First-principles data

r2SCAN+rVV10 predicts that the (201̄) surface of Ta₂RhS₆ (C2/m, #12) (S termination above 2 S) has a surface relaxation Δz of the outer S atoms (relative to the slab center, outward positive) of 0.02 Å.

r2SCAN gives the (010) surface of Fe2C (Pnnm) (ending in Fe over C) a surface relaxation Δz of the outer Fe atoms (relative to the slab center, outward positive) of -0.17 Å.

r2SCAN gives the (001) surface of UMn₂Ge₂ (I4/mmm, #139) (half a plane of U termination above Ge) a surface relaxation Δz of the outer U atoms (relative to the slab center, outward positive) of -0.36 Å.

r2SCAN+rVV10 gives the (102̄) surface of C₅H₁₀ErNO₈ (P2₁, #4) (H (out of HO) termination above H, O (out of 3 O), H₂N (out of H₄NO), half a plane of C, CH, H, H (out of CHO), O (out of HO₂), HO (out of HO₂), CO (out of CHO), half a plane of C, H₂O (out of H₄NO), 2 O (out of 3 O), Er, C, O (out of HO) and HO) a surface relaxation Δz of the outer H atoms (relative to the slab center, outward positive) of -0.31 Å.